Calculated properties

Cs3Na3MgI8 (R-3m) was studied in r²SCAN+rVV10, where its mean Bader basin volume (Cs) equals 40.1 Å³, its mean Bader basin volume (Na) equals 10.5 Å³, its mean Bader basin volume (Mg) equals 6.9 Å³ and its mean Bader basin volume (I) equals 56.0 Å³.